Computed values

At the DFT (LDA) level, ordered Mg0.5Cd0.5Cl2 (space group P2/m, #10) (remark: doubtful: it includes the strain energy of another functional's geometry) shows a ΔE_f of -1.65 eV per atom.